First-principles data

When NiP2Ta [Pnma, No. 62] is calculated with r2SCAN meta-GGA, the formation enthalpy is -0.74 eV atom⁻¹.